First-principles data

| compound | space group | method | electronic permittivity | refractive index | birefringence | reflectance below the gap | electronic polarisability [Å³ per formula unit] |
|---|---|---|---|---|---|---|---|
| BaAu$_{2}$F$_{8}$ | No. 82 | HSE06 | 2.47 | 1.57 | 0.097 | 0.049 | 14.1 |